Calculated properties

Our DFT code (r2SCAN) gives Cu2O grown at 1100 °C (anion share 1) with Li at a doping level of 10^16.1 cm⁻³ an E_A − E_V of 0.145 eV and a log10 of the solid solubility limit in atoms/cm³ of 21.00.

HSE (33% exact exchange) with charged-cell correction predicts that a crystal of ZnO with lithium doping of 10^15.2 per cm³, thermally annealed at 700 °C following 900 °C growth at anion share 0.85 under hydrogen at 10^0 bar (remark: hydrogen from H2 or its compound with the anion, whichever gives it the lower chemical potential) has an E_A − E_V of 0.499 eV.

VASP (PBEsol) predicts that GaN incorporating 15% AlN and 10^16.7 magnesium atoms per cm³, grown at 1050 °C with anion share 0.9 under a hydrogen pressure of 10^−2 bar and subsequently heat-treated at 800 °C (remark: hydrogen from H2 or its compound with the anion, whichever gives it the lower chemical potential) has an E_A − E_V of 0.223 eV.

VASP (PBEsol) gives a crystal of GaN with magnesium doping of 10^18.5 per cm³, thermally annealed at 900 °C following 1200 °C growth at anion share 1 under hydrogen at 10^−1 bar (remark: hydrogen from H2 or its compound with the anion, whichever gives it the lower chemical potential) an E_A − E_V of 0.218 eV.